Calculated properties

## Ta11CdS24 (P-62m)
r2SCAN results
electronic DOS in a window of about ±0.4 eV centered on the Fermi energy: 0.451 states/eV per atom

## Al$_4$SeS$_3$Te$_2$ (Cm, monoclinic)
PBEsol results
theoretical band-gap energy: 2.51 eV

## LaCuNiGe$_2$ (1 0 0) (P4/nmm, tetragonal), 8.4 Å film
HSE06 results
remark: doubtful: it includes the strain energy of another functional's geometry
surface energy σ: 1.38 J m-2

## Co$_8$Pt$_3$ (1 0 0) (C2/m, monoclinic), 11.7 Å film
PBEsol results
work function: 4.78 eV

## Ca$_2$RhPt$_3$Si$_4$ (C222, orthorhombic), Sc$_\text{Ca}$, 1 in 6
r2SCAN results
electronic DOS in a window of about ±0.4 eV centered on the Fermi energy: 0.363 states/eV per atom

## InSb-IV (Cmcm, orthorhombic), Fe$_\text{In}$ (site 2 of 2), 1 in 12
PBEsol results
electronic DOS in a window of about ±0.4 eV centered on the Fermi energy: 0.494 states/eV per atom
spin polarization around the Fermi energy: -17.89 %
total magnetization of the cell: 2.715 μ_B
highest spin moment of any atom: 2.658 μ_B

## BaIrNiCu (R3m, rhombohedral), Ag$_\text{Ir}$, 1 in 8
MACE-MPA-0 (machine-learned potential) results
substitution energy E$_{sub}$: 0.39 eV

## HfV$_3$Al$_2$C$_2$ (P3m1, trigonal)
r2SCAN results
lattice constant a: 2.981 Å
c: 13.47 Å